Fe2Co2PtNi3 (Pmm2), neutral missing Fe atom (next to 2 Co, 6 Ni and 4 Pt), periodic cell with 32 atoms
functional: HSE
total spin moment per cell: 48.36 Bohr magnetons
largest single-site spin moment (m_max): 3.537 Bohr magnetons